DFT results

DFT-PBEsol predicts that C on O's site in a stack of amorphous ZrO2 between TiN(001) electrodes with 5.2 more O per nm² (1.0 Å from the electrode's outer plane at interface 1, at a site bonded to 1 Ti + 2 Zr, 8.6×10¹³ per cm²) (remark: one site in one model; the defect moves or rebonds away from this site; includes another atom's leaving its site; includes a wider rearrangement of the stack; another form of the defect shifts it differently; only its sign was checked against measurements) has a shift of the electron barrier (positive if the effective work function rises) of -0.15 eV.